According to DFT-r2SCAN, an In atom (bonded to 5 O; 3.92 Å from the defect) at interstitial H (charge +1; as a hydroxyl; nearest metals Zn at 2.2 Å, In at 2.5 Å, In at 2.6 Å, Ga at 2.6 Å and In at 2.7 Å) in InGaZnO4 with an amorphous structure (remark: not checked against measurements; a learned potential made the glass; without the cell's charged background, about 0.2 eV higher per unit of positive charge; with the core hole its sign may differ) has an initial-state In 1s binding-energy shift (relative to its element's mean in the defect-free film) of -0.11 eV and an initial-state In 1s binding-energy shift (relative to the same atom without the defect) of 0.07 eV.